Crystal; Symmetry; Method; Remark; Result
YCu3Ga4; No. 123; r2SCAN meta-GGA; -; "unscreened intraband plasma energy 6.68 eV; minimum Drude plasma frequency over polarization directions 4.72 eV; lowest plasmon energy ħω_pl 14.04 eV; LSPR quality factor −ε′/ε″ (λ = 633 nm) 0.34; solar absorptivity of the opaque material 30 %; visible light transmittance of a 10 nm film 24 %"
Sr2Ir4InGe3; No. 115; r2SCAN meta-GGA; -; density of states at the Fermi energy 0.40 per eV per atom
MoMn5Co6; No. 71; r2SCAN meta-GGA; -; "average partial charge on molybdenum by Bader partitioning 0.50 e; average partial charge on manganese by Bader partitioning 0.48 e; average partial charge on cobalt by Bader partitioning -0.48 e"
BaBr2·H2O; No. 62; r2SCAN meta-GGA; -; incompressibility 26 GPa
CuZn2F6; No. 58; r2SCAN+U; -; total magnetic moment per atom 0.11 μ_B/atom
BaRh4B4; No. 86; r2SCAN meta-GGA; -; heat of formation -0.46 eV per atom
Ba3Pt2O9; No. 167; r2SCAN meta-GGA; -; density of states at the Fermi energy 0.29 per eV per atom
LiBi2PdO6; No. 146; HSE06 hybrid DFT; -; largest sphere-integrated O moment magnitude 0.18 μ_B
C4H6N4O2; No. 63; r2SCAN + spin-orbit coupling; -; "magnitude of the valence-band spin splitting 0.00 meV; α (VB spin splitting) 0.00 eV Å; conduction-band spin splitting Δ_c 0.00 meV; spin-splitting coefficient α_CB 0.00 eV Å"
Hg2(H4TeO6)(H6TeO6)·2H2O; No. 2; r2SCAN+rVV10; -; "number of electrons in occupied 5p states per Te atom 1.3; occupied Te 5p band centre relative to the VBM -6.26 eV; number of electrons in occupied 2p states per O atom 5.0; occupied O 2p band centre relative to the VBM -3.26 eV"
ordered In0.4Ga0.4Al0.2; No. 127; r2SCAN meta-GGA; -; "CIELAB lightness L* 95; CIELAB a* 0.00; CIELAB b* 0.00; CIELAB chroma C* 0.00"
In4S3; No. 58; HSE06 hybrid DFT; -; theoretical energy gap 1.03 eV
In6SnBi; P4/mmm; r2SCAN meta-GGA; elastically unstable; ρ 7.67 g/cc
LiZnBO3; No. 2; HSE06 hybrid DFT; -; "theoretical E_g^dir 5.55 eV; theoretical band gap including spin-orbit coupling 5.54 eV"
Ra4CaCl10; No. 87; r2SCAN+rVV10; -; "zz component of the Ra electric-field-gradient tensor in its principal axis system 4.09 ×10²¹ V/m²; EFG asymmetry parameter η at the Ra site 0.70; zz component of the Ca electric-field-gradient tensor in its principal axis system 0.018 ×10²¹ V/m²; EFG asymmetry parameter η at the Ca site 0.00; magnitude of e²qQ/h at the Ca site 0.017 MHz; highest nuclear quadrupole resonance frequency of calcium 0.004 MHz"
DyRu4B4; I41/acd; r2SCAN meta-GGA; -; "Dy 5d partial density of states at the Fermi level per eV per Dy atom 0.54; Ru 4d partial density of states at the Fermi level per eV per Ru atom 1.26; B 2p partial density of states at the Fermi level per eV per B atom 0.22"